{"compound": "hexagonal MgTe (magnesium telluride)", "space_group": "P63mc, no. 186", "system": "(10-10) surface, t_film = 4.0 Å", "method": "vdW-DF-cx", "remark": "doubtful: it includes the strain energy of another functional's geometry", "surface energy [J/m²]": 0.43}
{"compound": "orthorhombic ordered PdGe0.5Si0.5", "space_group": "Pmn21, no. 31", "system": "(100) surface, t_film = 6.9 Å", "method": "GGA-PBE", "work function [eV]": 4.53}
{"compound": "InScO3", "space_group": "R3c", "system": "(11-20) surface, 5.5 Å film", "method": "GGA-PBE", "electron affinity [eV]": 4.52}
{"compound": "tetragonal Ba2ZrPbO6", "space_group": "P4/mmm, no. 123", "method": "SevenNet-0 (machine-learned potential)", "energy of mixing from BaZrO3 and BaPbO3 in the Pm-3m structure [meV/atom]": -1.597}